DFT results

Formula	Case	Method	Average Born effective charge of Eu [e]	Average Born effective charge of Hf [e]	Average Born effective charge of Zr [e]	Average Born effective charge of O [e]
Hf<sub>0.5</sub>Zr<sub>0.5</sub>O<sub>2</sub>:Eu (6.25 cat%) in the monoclinic P21/c phase with compensating V_O on 1.56% of sites	zero stress, one Hf<sub>15</sub>Zr<sub>15</sub>Eu<sub>2</sub>O<sub>63</sub> special quasirandom structure (SQS)	r2SCAN+rVV10	4.00	5.18	5.20	-2.60